Calculated properties

[r²SCAN+rVV10] hydroxylated m-ZrO2(-111) slab carrying 4.5 bridging OH groups per square nanometre, reaction O-H* + (O)2Zr(NEtMe)2* → (O)3Zr(NEtMe)* + HNEtMe (later ligand exchange; following O-H* + Zr(NEtMe)4 → O-Zr(NEtMe)3* + HNEtMe and then O-H* + O-Zr(NEtMe)3* → (O)2Zr(NEtMe)2* + HNEtMe; the grafted Zr is bonded to four O of the surface), computational cell spanning 1.33 nm^2 (remark: may be largely strain): length of the new Zr-O bond in the product = 2.01 Å